Calculated properties

crystal; space group; theory; remark; result
Co3 Ru1; No. 187; DFT (PBEsol); doubtful; "magnetocrystalline anisotropy energy (positive for an easy axis) -0.062 meV/atom; magnetocrystalline anisotropy constant K (K > 0 for an easy axis) -0.892 MJ/m³"
Br5 Cl1 Zr2; No. 38; vdW-DF3-opt2; -; density of states N(E) averaged over approximately EF ± 0.2 eV 0.539 states/eV per atom
Cd2 Hg1 Mg1 S4; No. 121; MACE-MPA-0 (machine-learned potential); -; "G_VRH 15.60 GPa; aggregate Young's modulus Y (VRH) 42.44 GPa; elastic modulus C11 60.10 GPa; elastic modulus C12 45.29 GPa; elastic modulus C13 45.57 GPa; elastic modulus C33 62.03 GPa"
Al3 Ni1 Ru4; No. 123; MACE-MPA-0 (machine-learned potential); -; "G_VRH 109.1 GPa; aggregate Young's modulus Y (VRH) 277.6 GPa; elastic modulus C11 361.2 GPa; elastic modulus C12 110.1 GPa; elastic modulus C13 142.0 GPa; elastic modulus C33 315.9 GPa"